Computed values

With GGA-PBEsol, we obtain for hexagonal AlSc2 (space group P6_3/mmc, #194) a volume of 20.7 Å³ per atom.